Calculations on GaAl₃As₂PSb (Pm) ((001) in-plane biaxial strain of -1%) with HSE06 hybrid DFT yield a maximum first-shell As–neighbour separation r_max of 2.515 angstrom and an out-of-plane strain ε_⊥ for the (001) orientation of 0.501 %.
Calculations on Cd₂Ge₂AsP₃ (C2) (under uniaxial strain of +1% in the [100] direction) with HSE06 hybrid DFT yield a maximum first-shell As–neighbour separation r_max of 2.644 angstrom and an average strain perpendicular to the loading direction of -0.291 %.
With r2SCAN meta-GGA, we obtain for ZnAs (zinc monoarsenide) (Pbca) (under uniaxial strain of -0.8% in the [010] direction) a maximum first-shell As–neighbour separation r_max of 2.661 angstrom and an average strain perpendicular to the loading direction of 0.198 %.
With r2SCAN meta-GGA, we obtain for NbAs₂ (niobium diarsenide) (C2/m) ((001) in-plane biaxial strain of +1.5%) a maximum first-shell As–neighbour separation r_max of 3.112 angstrom and an out-of-plane strain ε_⊥ for the (001) orientation of -0.828 %.
With HSE06 hybrid DFT, we obtain for InAl₃AsSb₃ (Cm) (under 2 GPa pressure) a maximum first-shell As–neighbour separation r_max of 2.535 angstrom and a relative volume change of -3.260 %.
Calculations on B₅N₃PAs (Imm2) with r2SCAN meta-GGA yield a maximum first-shell As–neighbour separation r_max of 1.957 angstrom.
With r2SCAN meta-GGA, we obtain for marcasite-type ruthenium diarsenide (Pnnm) (under uniaxial strain of +2% in the [001] direction) a maximum first-shell As–neighbour separation r_max of 2.484 angstrom and an average strain perpendicular to the loading direction of -0.342 %.
Calculations on In₅As₃SO₂ (Pmm2) (under uniaxial strain of -1.6% in the [100] direction) with r2SCAN meta-GGA yield a maximum first-shell As–neighbour separation r_max of 2.660 angstrom and an average strain perpendicular to the loading direction of 0.497 %.
With r2SCAN meta-GGA, we obtain for In₂Ga₂AsP₂Sb (P2) (under 1.5 GPa pressure) a maximum first-shell As–neighbour separation r_max of 2.605 angstrom and a relative volume change of -2.198 %.
Calculations on GeAsSe (Pnna) (under uniaxial strain of +1.5% in the [010] direction) with r²SCAN+D3(BJ) yield a maximum first-shell As–neighbour separation r_max of 2.471 angstrom and an average strain perpendicular to the loading direction of -0.430 %.
With HSE06 hybrid DFT, we obtain for Sr₄Au₄As₃P (Imm2) ((001) in-plane biaxial strain of -1.5%) a maximum first-shell As–neighbour separation r_max of 2.510 angstrom and an out-of-plane strain ε_⊥ for the (001) orientation of 0.888 %.
With HSE06 hybrid DFT, we obtain for InGa₃P₃As (Amm2) (under uniaxial strain of +0.5% in the [001] direction) a maximum first-shell As–neighbour separation r_max of 2.487 angstrom and an average strain perpendicular to the loading direction of -0.156 %.